Calculated properties

DFT (PBE) run on LiAg (I41/amd, #141) finished: formation energy = -0.20 eV per atom
MACE-MPA-0 (machine-learned potential) run on CaF2-type CoSi2 finished: formation energy = -0.49 eV per atom; vs measured: formation enthalpy -102.93 kJ/mol, or -0.35559 eV/atom
rev-vdW-DF2 run on In3Ga3S2Se4 (Cm, #8) finished: formation energy = -0.55 eV per atom
PBEsol+D3 run on wurtzite CdS (P63mc, #186) finished: formation energy = -0.72 eV per atom; vs measured: formation enthalpy -0.84 eV/atom (α (hexagonal), 298 K)
PW91 run on ZrTiN2 (P-6m2) (remark: doubtful: it includes the strain energy of another functional's geometry) finished: formation energy = -1.63 eV per atom
DFT (PBEsol) run on PtSeTe (P3m1, #156) (remark: doubtful: it includes the strain energy of another functional's geometry) finished: formation energy = -0.41 eV per atom
DFT (PBEsol) run on LaScBr4Cl2 (Pm, #6) finished: formation energy = -2.05 eV per atom
DFT (PBE) run on Sn3Ge5 (P-43m, #215) finished: formation energy = 0.04 eV per atom
MACE-MPA-0 (machine-learned potential) run on GaSe (P63/mmc, #194) finished: formation energy = -0.35 eV per atom; vs measured: GaSe (phase not stated): formation enthalpy -35 kcal/mol (298 K, combustion calorimetry)
SevenNet-0+D3(BJ) (machine-learned potential) run on ilmenite-type NaNbO3 (R-3) finished: formation energy = -2.48 eV per atom; vs measured: NaNbO3 (Pbcm): formation enthalpy -1315.9 kJ/mol (298 K)
LAK run on YAlO3 (R-3c, #167) finished: formation energy = -3.64 eV per atom; vs measured: YAlO3 (perovskite, Pnma): formation enthalpy -1813.4 kJ/mol (298 K)
DFT (PBE) run on TaWO4 (Cmmm, #65) finished: formation energy = -2.17 eV per atom
PET-MAD-S 1.6 (machine-learned potential) run on HfZrNbTe6 (Cm, #8) (remark: doubtful: it includes the strain energy of another functional's geometry) finished: formation energy = -0.81 eV per atom
SevenNet-0+D3(BJ) (machine-learned potential) run on Na5Li3F8 (I4/mmm, #139) finished: formation energy = -2.82 eV per atom
DFT (PBEsol) run on Pb2FeNbO6 (Pmm2, #25) (remark: not the ground state) finished: formation energy = -1.77 eV per atom
DFT (r2SCAN) run on Sc4AsP3 (Pm-3m, #221) finished: formation energy = -1.67 eV per atom
MACE-MPA-0 (machine-learned potential) run on RhCoPt2 (C2/m, #12) finished: formation energy = -0.01 eV per atom
PBE+D3(BJ) run on HfZrV2S8 (C2/m) finished: formation energy = -1.25 eV per atom
DFT (PBE) run on TiCoCu2 (Pmmm) finished: formation energy = -0.01 eV per atom
SevenNet-0+D3(BJ) (machine-learned potential) run on Sc4Zr3O12 (R-3, #148) finished: formation energy = -3.50 eV per atom
PET-MAD-S 1.6 (machine-learned potential) run on HgB2CSi (Pmn21, #31) finished: formation energy = 0.41 eV per atom
MACE-MPA-0+D3(BJ) (machine-learned potential) run on SnSi4C5 (R3m, #160) finished: formation energy = -0.03 eV per atom
DFT (PBEsol) run on In5P4As (Imm2, #44) (remark: doubtful: it includes the strain energy of another functional's geometry) finished: formation energy = -0.20 eV per atom
DFT (LDA) run on 1T-TiSe2 (P-3m1, #164), sheet, 1 layer finished: formation energy = -1.09 eV per atom
DFT (PBE) run on Hf2Zr2TiN5 (Immm) (remark: doubtful: it includes the strain energy of another functional's geometry) finished: formation energy = -1.72 eV per atom
PBEsol+D3(BJ) run on Ag5CuSn2 (Pmm2) (remark: doubtful: it includes the strain energy of another functional's geometry) finished: formation energy = -0.04 eV per atom
DFT (LDA) run on W2SSe2Te (Cm, #8), sheet, 1 layer (remark: doubtful: it includes the strain energy of another functional's geometry) finished: formation energy = -0.52 eV per atom
PET-OMAD-S (machine-learned potential) run on Sb3Se8 (R-3, #148) finished: formation energy = -0.06 eV per atom
PET-OMAD-S (machine-learned potential) run on HfSi (P63/mmc) finished: formation energy = -0.49 eV per atom; vs measured: HfSi (Pnma): formation enthalpy -142 kJ/mol (298 K)
DFT (r2SCAN) run on Li4CuAg3S4 (I-42m) finished: formation energy = -0.79 eV per atom
PET-OMat-S (machine-learned potential) run on cubic SiP2 finished: formation energy = -0.13 eV per atom
DFT (r2SCAN) run on 1T-VS2 (P-3m1, #164) (remark: doubtful: it includes the strain energy of another functional's geometry) finished: formation energy = -1.01 eV per atom